Computed values

Q: What does r²SCAN ΔSCF on r²SCAN+rVV10 geometries give for a surface F atom (bonded to Hf; 0.5 Å below the adsorbate-free surface's top heavy atom) beside intact adsorbed H2O2 on fluorinated m-HfO$_{2}$($\bar{1}$11) slab with 18.3 F atoms per nm² of surface (coverage 0.76 per nm²) (remark: its lab check passed, but had no case like this; the surface is metastable, as it has a lower form; a bond of the surface opens)?
A: The F 1s core ionization energy (relative to the vacuum level of the surface with no adsorbate, calibrated using one experimental peak) is 691.16 eV.